First-principles data

When Se₃O₄ (space group R-3, #148) is calculated with r2SCAN, the magnetic moment is 0.00 μ_B/atom. We ran r2SCAN on IrCu₂Zn (space group C2/m, #12) and found that its magnetic moment is 0.00 μ_B/atom. When CuAlF₆ (space group R-3, #148) is calculated with r2SCAN+rVV10, the magnetic moment is 0.25 μ_B/atom. When Cu3Be8Si (space group P3m1) is calculated with r2SCAN, the magnetic moment is 0.00 μ_B/atom. When ZnSeCl (space group P-1, #2) is calculated with r2SCAN+rVV10, the magnetic moment is 0.00 μ_B/atom. When nickel monosilicide (space group I4/mmm, #139) is calculated with r2SCAN, the magnetic moment is 0.00 μ_B/atom. When V7SiO20 (space group P-1) is calculated with r2SCAN+U, the magnetic moment is 0.00 μ_B/atom. When LaNiC2 (space group Amm2) is calculated with r2SCAN, the magnetic moment is 0.00 μ_B/atom. We ran r2SCAN on half-Heusler SmPtSb (remark: 4f moments left out) and found that its magnetic moment is 0.00 μ_B/atom. When SrBiSbO₆ (space group P312, #149) is calculated with r2SCAN+rVV10, the magnetic moment is 0.00 μ_B/atom. When Bi4ZnO9 (space group P2/c) is calculated with r2SCAN, the magnetic moment is 0.00 μ_B/atom. We ran r2SCAN on La₃HfN₄ (space group R-3m, #166) and found that its magnetic moment is 0.00 μ_B/atom. We ran r2SCAN on Ti3CdTlB4 (space group P3m1) and found that its magnetic moment is 0.00 μ_B/atom. When Ac₂CoHfO₆ (space group P2₁/c, #14) is calculated with r2SCAN+U, the magnetic moment is 0.00 μ_B/atom. We ran r2SCAN on NiAs₂O₆ (space group P-31m, #162) and found that its magnetic moment is 0.00 μ_B/atom. We ran r2SCAN on ZrCo2Al5 (space group I4/mmm) (remark: the magnetic order is undecided) and found that its magnetic moment is 0.06 μ_B/atom. We ran r2SCAN on MoOsC (space group P6₃mc, #186) and found that its magnetic moment is 0.00 μ_B/atom. We ran r2SCAN on Co₇OsPt₂₄ (space group Pm-3m, #221) (remark: the magnetic order is undecided) and found that its magnetic moment is 0.51 μ_B/atom. When NaTa₇Sn₂C₆ (space group R3m, #160) is calculated with r2SCAN, the magnetic moment is 0.00 μ_B/atom. We ran r2SCAN on Na2Ti15N18 (space group P-31m) and found that its magnetic moment is 0.00 μ_B/atom. We ran r2SCAN on Li8MgNi (space group R-3m) and found that its magnetic moment is 0.00 μ_B/atom. When SrBS₂ (space group C2/m, #12) is calculated with r2SCAN, the magnetic moment is 0.00 μ_B/atom. When Ag₅Al₆O₁₂ (space group P-62m, #189) is calculated with r2SCAN (remark: the magnetic order is undecided), the magnetic moment is 0.02 μ_B/atom. When Ag₆MgF₁₂ (space group R-3, #148) is calculated with r2SCAN, the magnetic moment is 0.21 μ_B/atom.